Calculated properties

## orthorhombic RhBeB (space group Pmn2$_{1}$, no. 31)
LDA results
TDDFT absorption depth at 30.4 nm: 18.9 nm
TDDFT absorption depth at 58.4 nm: 7.7 nm
30.4 nm reflectivity calculated with time-dependent DFT: 1.08 %
58.4 nm reflectivity calculated with time-dependent DFT: 19.6 %

## hcp Al
r2SCAN results
TDDFT absorption depth at 30.4 nm: 514.6 nm
TDDFT absorption depth at 58.4 nm: 302.5 nm
30.4 nm reflectivity calculated with time-dependent DFT: 0.15 %
58.4 nm reflectivity calculated with time-dependent DFT: 3.6 %

## IrPtBeB2 (space group P4/nmm)
LDA results
TDDFT absorption depth at 30.4 nm: 16.1 nm
TDDFT absorption depth at 58.4 nm: 6.1 nm
30.4 nm reflectivity calculated with time-dependent DFT: 1.76 %
58.4 nm reflectivity calculated with time-dependent DFT: 27.9 %

## hexagonal AlB$_{2}$ (space group P6/mmm, no. 191)
LDA results
TDDFT absorption depth at 30.4 nm: 93.6 nm
TDDFT absorption depth at 58.4 nm: 11.1 nm
30.4 nm reflectivity calculated with time-dependent DFT: 0.72 %
58.4 nm reflectivity calculated with time-dependent DFT: 34.9 %

## tetragonal BaHfN$_{2}$ (space group P4/nmm, no. 129)
LDA results
TDDFT absorption depth at 30.4 nm: 12.3 nm
TDDFT absorption depth at 58.4 nm: 7.1 nm
30.4 nm reflectivity calculated with time-dependent DFT: 1.31 %
58.4 nm reflectivity calculated with time-dependent DFT: 10.4 %

## cubic RbEuCl$_{3}$ (space group Pm-3m, no. 221)
LDA results
TDDFT absorption depth at 30.4 nm: 55.3 nm
TDDFT absorption depth at 58.4 nm: 12.1 nm
30.4 nm reflectivity calculated with time-dependent DFT: 0.46 %
58.4 nm reflectivity calculated with time-dependent DFT: 4.6 %
absorption length ratio L$_{abs}$(30.4 nm)/L$_{abs}$(58.4 nm): 4.6

## rhombohedral MoTc$_{2}$C (space group R-3m, no. 166)
LDA results
TDDFT absorption depth at 30.4 nm: 10.8 nm
TDDFT absorption depth at 58.4 nm: 5.2 nm
30.4 nm reflectivity calculated with time-dependent DFT: 1.23 %
58.4 nm reflectivity calculated with time-dependent DFT: 31.3 %

## hexagonal LiMoIr$_{6}$ (space group P-6m2, no. 187)
r2SCAN results
TDDFT absorption depth at 30.4 nm: 12.0 nm
TDDFT absorption depth at 58.4 nm: 4.1 nm
30.4 nm reflectivity calculated with time-dependent DFT: 2.18 %
58.4 nm reflectivity calculated with time-dependent DFT: 29.6 %

## hexagonal Li$_{3}$Cl (space group P6$_{3}$/m, no. 176)
LDA results
TDDFT absorption depth at 30.4 nm: 1227.7 nm
TDDFT absorption depth at 58.4 nm: 41.2 nm
30.4 nm reflectivity calculated with time-dependent DFT: 0.02 %
58.4 nm reflectivity calculated with time-dependent DFT: 0.60 %
absorption length ratio L$_{abs}$(30.4 nm)/L$_{abs}$(58.4 nm): 29.8

## monoclinic W$_{3}$Pt (space group P2$_{1}$/m, no. 11)
r2SCAN results
TDDFT absorption depth at 30.4 nm: 12.9 nm
TDDFT absorption depth at 58.4 nm: 4.7 nm
30.4 nm reflectivity calculated with time-dependent DFT: 0.90 %
58.4 nm reflectivity calculated with time-dependent DFT: 39.4 %

## MgSiAsP (space group I212121)
LDA results
TDDFT absorption depth at 30.4 nm: 182.7 nm
TDDFT absorption depth at 58.4 nm: 47.4 nm
30.4 nm reflectivity calculated with time-dependent DFT: 0.08 %
58.4 nm reflectivity calculated with time-dependent DFT: 3.8 %
absorption length ratio L$_{abs}$(30.4 nm)/L$_{abs}$(58.4 nm): 3.9

## Os2B (space group P63/mmc)
LDA results
TDDFT absorption depth at 30.4 nm: 22.0 nm
TDDFT absorption depth at 58.4 nm: 4.1 nm
30.4 nm reflectivity calculated with time-dependent DFT: 1.56 %
58.4 nm reflectivity calculated with time-dependent DFT: 41.6 %

## cubic RhBe (space group Pm-3m, no. 221)
LDA results
TDDFT absorption depth at 30.4 nm: 15.8 nm
TDDFT absorption depth at 58.4 nm: 6.0 nm
30.4 nm reflectivity calculated with time-dependent DFT: 1.03 %
58.4 nm reflectivity calculated with time-dependent DFT: 25.9 %

## cubic V$_{6}$RhSi (space group Pm-3, no. 200)
r2SCAN results
TDDFT absorption depth at 30.4 nm: 19.9 nm
TDDFT absorption depth at 58.4 nm: 8.4 nm
30.4 nm reflectivity calculated with time-dependent DFT: 0.38 %
58.4 nm reflectivity calculated with time-dependent DFT: 22.5 %

## Ir2Pt (space group P-3m1)
r2SCAN results
TDDFT absorption depth at 30.4 nm: 13.0 nm
TDDFT absorption depth at 58.4 nm: 3.6 nm
30.4 nm reflectivity calculated with time-dependent DFT: 2.62 %
58.4 nm reflectivity calculated with time-dependent DFT: 27.1 %

## cubic CsAlO$_{2}$ (space group Fd-3m, no. 227)
r2SCAN results
TDDFT absorption depth at 30.4 nm: 29.7 nm
TDDFT absorption depth at 58.4 nm: 9.3 nm
30.4 nm reflectivity calculated with time-dependent DFT: 0.66 %
58.4 nm reflectivity calculated with time-dependent DFT: 17.1 %